- amorphous InGaZnO4 (a-InGaZnO4), O atom (neighbours Ga at 1.97 Å (which has 4 O), Zn at 2.03 Å (5 O), In at 2.09 Å (5 O), In at 2.33 Å (4 O); 2.39 Å from the defect) at an O vacancy (charge 0; the missing O was bonded to 1 In, 2 Ga and 1 Zn; nearest metals In at 1.6 Å, Zn at 2.0 Å, Ga at 2.3 Å, Ga at 2.5 Å and Ga at 2.8 Å), 1 eV broadening, energy scale calibrated to ZnO's measured peak: r2SCAN with half a core hole (remark: not checked against measurements; a learned potential made the glass) σ_peak (O K-edge absorption, 1st of 3 peaks) 1.47 Mb, O K-edge absorption cross section at the 2nd of 3 peaks 0.68 Mb, oxygen K-edge X-ray absorption cross section at peak 3 of 3 0.74 Mb